Calculated properties

Task: estimate the rev-vdW-DF2//r2SCAN+rVV10 result for the reaction Ge (second layer) + Si (top layer) → Ge (top layer) + Si (second layer) (direct exchange between the top two layers; the two bonded atoms swap places directly, with no adatom or vacancy to help) on clean Si(001)-2×1, strained by +3.0% in its plane (2.51 nm² cell) (remark: not checked against measurements; a bare dimer is flat rather than buckled in some state; a higher saddle may lie on the way; a structure isn't fully relaxed; on this stretched face a flat dimer may be lower; other bonds change too).
Answer: activation energy 1.44 eV and E_a,rev (from an intermediate) 1.79 eV

Q: What does hybrid DFT (HSE06) give for Cu_Hf in free-standing monolayer 1T-HfS2 (remark: such sites, shapes and spins missed their lab check)?
A: The M_tot (spin only, q = -2) is 1 μ_B.

Q: What does scalar-relativistic r2SCAN give for an isolated pair of neutral Sc and Sr atoms (lowest electronic state found, the interaction energy over the bare nuclei's repulsion) (remark: not checked against measurements)?
A: The screening function at r = 0.6 Å is 0.0426, the screening function at r = 0.7 Å is 0.0308, the screening function at r = 0.8 Å is 0.0224, the screening function at r = 0.9 Å is 0.0161, the screening function at r = 1 Å is 0.0117 and the screening function at r = 1.1 Å is 0.00865.

Task: estimate the HSE06 on r2SCAN geometries result for a Ga atom (neighbours O at 1.80, 1.82, 1.85 and 1.90 Å; nearest metal Ga at 3.00 Å; 3.07 Å from the defect) at interstitial H (charge 0; as unbonded H; nearest metals Ga at 2.2 Å, Ga at 2.9 Å, Ga at 3.0 Å, Ga at 3.1 Å and Ga at 3.1 Å) in a-InGaO (In:Ga = 1:5) (remark: a learned potential made the glass; this method's Ga and In couplings were 30 to 70% too small in two measured radicals; the isotropic part lacks core polarization; this form is never the stable one in HSE06).
Answer: ⁶⁹Ga isotropic hyperfine coupling constant -11.3 MHz, smallest-magnitude principal value of the ⁶⁹Ga hyperfine tensor -10.7 MHz, intermediate-magnitude principal component of the gallium-69 hyperfine interaction -11.4 MHz and principal value of A(⁶⁹Ga) with the largest magnitude -11.8 MHz

Q: What does DFT-PBEsol give for W substituting for Ir at the Σ5 (310)[001] symmetric tilt grain boundary in CsCl-type IrAl (one solute atom per 0.85 nm²) (remark: not checked against measurements)?
A: The Rice-Wang embrittlement energy per solute atom, signed negative for embrittlers and positive for cohesion enhancers, solute not redistributed after cleavage is 1.33 eV.

Task: estimate the optB88-vdW//rev-vdW-DF2 result for Al(C2H5)F(a) → AlF(a) + C2H5(a), RhAl(110), Al/Rh termination (remark: the same calculation in rev-vdW-DF2 missed its lab check).
Answer: transition-state energy relative to the adsorbed reactant 0.69 eV

Q: What does r2SCAN on r2SCAN+rVV10 geometries give for an unsupported 6-cation-layer slab model of the (0001) surface of α-Ga2O3 (corundum, R-3c) (orientation given for a 5.0 × 5.0 × 13.4 Å bulk cell, each surface carrying 2 adsorbed H2O per 22 Å²) (remark: not checked against measurements)?
A: The energy relative to the bulk β (C2/m) phase and free H2O at 0 K is -61.4 meV per cation and the energy of the crystal that it was cut from relative to the bulk β (C2/m) phase is 28.6 meV per cation.

Task: estimate the ωB97M-V without VV10//ωB97X-D3(BJ) result for gaseous MoEt (name: ethylmolybdenum).
Answer: μ 1.62 D

Q: What does r2SCAN-D4//ωB97X-D3(BJ) give for a gas-phase ligand-exchange intermediate (reactants NbBr5 + Al(C2H5)3, products Nb(C2H5)Br4 + Al(C2H5)2Br) (2S+1 = 1, both reactant-side and product-side bonds present) (remark: not checked against measurements)?
A: The H − H(separated reactants) at 298 K is -65.4 kJ mol⁻¹.

Q: What does LAK + Landauer transport give for the Σ57 (871)[-111] symmetric tilt grain boundary in bcc Ta (remark: the same calculation in r2SCAN missed its lab check)?
A: The specific resistance is 0.486 fΩ m², the mean electron reflection probability is 44.2 % and the areal Landauer conductance is 0.9100 ×10¹⁵ S/m².

Task: estimate the HSE06 at r2SCAN's lattice result for Al incorporated on the Y sublattice complexed with Si incorporated on the Y sublattice (Al_{Y}–Si_{Y}) in bixbyite yttrium oxide (q = -1, point group C1) (remark: the structure may be metastable in r2SCAN).
Answer: d_min(Si–O) at the defect 1.726 angstrom and average distance between the defect Al atom and 3 neighboring O atoms 1.821 angstrom

Q: What does r2SCAN+rVV10 give for Fe on W's site in 2H-WS2 in P63/mmc?
A: The unpaired electron number in the q = +1 state is 1, the unpaired electron number in the q = 0 state is 2, the unpaired electron number in the q = -1 state is 3, the unpaired electron number in the q = -2 state is 4, the unpaired electron number in the q = -3 state is 5 and the μ_Fe in the PAW sphere at defect charge state q = +1 is 0.82 μ_B.

Task: estimate the r2SCAN+rVV10 result for Mo(CO)6 adsorbed on a full inhibitor layer of butyl(dimethylamino)dimethylsilane (bound by SiMe2(nBu)(NMe2) → SiC8H20N* + ½ H2; 2.0 per nm²), less one molecule per cell, on bare W(110) (1.48 nm² cell) (remark: its electronic state is in doubt).
Answer: shortest O–W distance between the molecule and the surface (O in the molecule, W in the surface) 3.64 angstrom, vertical position of the precursor's Mo atom relative to the topmost non-hydrogen atom of the unperturbed layer, positive above 1.4 angstrom and net Bader charge on the adsorbed molecule -0.05 e

Task: estimate the DFT-PBEsol result for randomly distributed H_C substitutional defects in TiC (titanium carbide) in Fm-3m (concentration 12% on the carbon sublattice, 5.8 per 100 sites overall).
Answer: typical spacing from one hydrogen atom to the closest other hydrogen atom 3.06 angstrom, typical nearest-neighbor distance from H to C 2.96 angstrom, typical nearest-neighbor distance from H to Ti 2.09 angstrom, typical spacing from one carbon atom to the closest other carbon atom 3.02 angstrom, typical nearest-neighbor distance from C to Ti 2.06 angstrom and typical spacing from one titanium atom to the closest other titanium atom 2.96 angstrom

Q: What does CCSD(T)//ωB97X-D3(BJ) give for gaseous Si(CF3)F (name: fluoro(trifluoromethyl)silicon) (remark: not checked against measurements)?
A: The IP_vert is 10.44 eV, the adiabatic ionization energy (AIE) is 9.86 eV, the EA (vertical) is 1.18 eV and the negative-ion vertical detachment energy is 1.55 eV.

Q: What does CCSD(T)//ωB97X-D3(BJ) give for the ionizing electron collision that splits a free PbBr molecule to give Br + Pb⁺ + 2e (remark: not checked against measurements)?
A: The E_th (thermochemical, 0 K) is 9.75 eV.